Li2SrTiO4 (I-42m) by sX-LDA → theoretical smallest direct gap 6.766 eV, hole mass (harmonic mean over directions) 2.487 m_e
V5RuGe2 (P-4m2) by PET-OMAD-S (machine-learned potential) → shear modulus (Hill average) 100.4 GPa, Young's modulus (Hill average) 256.8 GPa, elastic constant C11 335.6 GPa, elastic constant C12 126.0 GPa, elastic constant C13 109.8 GPa, elastic constant C33 384.0 GPa
Lu3Y2GaN6 (P-6m2) by DFT-LDA → hole mass (harmonic mean over directions) 0.293 m_e
WPtCd (P4/nmm), (001) plane strained biaxially by -1.5% by hybrid DFT (HSE06) → density of states within about 0.2 eV of the Fermi level 0.306 states/eV per atom, energy relative to the unstrained cell 10.82 meV/atom, mean in-plane stress, positive in tension -7.106 GPa
cubic aluminium arsenide by PBEsol+SOC → theoretical smallest direct gap 1.785 eV; vs observed: smallest direct gap = 2.95 eV (zincblende, 300 K)
AlB3Sb2As2 (Cm) by PET-OMat-S (machine-learned potential) → longitudinal speed of sound in a polycrystal 5.519 km/s, transverse speed of sound in a polycrystal 3.163 km/s, elastic Debye temperature 395.3 K
lead diselenide (Pa-3), (111) plane strained biaxially by +1.2% by hybrid DFT (HSE06) → theoretical smallest direct gap 1.227 eV, energy relative to the unstrained cell 0.936 meV/atom, mean in-plane stress, positive in tension 0.400 GPa
Hf2In2N (R-3m), at 4 GPa by HSE12 → theoretical band gap 0.0 eV
MgTe (P42/mnm) by DFT (r2SCAN) → mean lattice thermal conductivity at 300 K 5.822 W/(m K), lattice thermal conductivity across the c axis at 300 K 5.295 W/(m K), lattice thermal conductivity along the c axis at 300 K 6.876 W/(m K), mean lattice thermal conductivity at 300 K with a single isotope of each element 6.007 W/(m K)
aluminium monoxycarbide (R-3m), (11-20) plane strained biaxially by +3% by hybrid DFT (HSE06) → lattice constant c 30.09 Å, density 3.302 g/cm³, mean distance to the nearest neighbour 1.977 Å, shortest distance from C to its first shell of neighbours 1.942 Å, longest distance from C to its first shell of neighbours 2.309 Å, strain normal to the (11-20) plane -1.466 %; vs observed: unstrained Al2CO (wurtzite, P63mc): density = 3.09 g/cm³ (X-ray density)
MoVS2Se2 (P-6m2) by HSE06+D3(BJ) → theoretical band gap 0.0 eV
AlInGa2O6 (Cm) by SevenNet-l3i5+D3(BJ) (machine-learned potential) → bulk modulus 65 GPa
CaRhCoP2 (I-4m2) by DFT (PBEsol) → density of states within about 0.2 eV of the Fermi level 0.625 states/eV per atom, spin polarisation near the Fermi level 13.17 %, largest spin moment on one atom 0.451 μB
CuZnI3Br (P1) by rVV10 → density of states within about 0.2 eV of the Fermi level 1.095 states/eV per atom, shear modulus (Hill average) 3.63 GPa, Young's modulus (Hill average) 10.02 GPa, Poisson's ratio (Hill average) 0.380
Ca2InCuP2 (P-6m2), on the lattice of Ca2AuCuP2 by hybrid DFT (HSE06) (remark: without LO-TO splitting) → highest zone-center phonon frequency 375 cm-1
Sn3Ge3Se4Te2 (Cm) by PET-OMAD-S (machine-learned potential) → volume 26 Å³/atom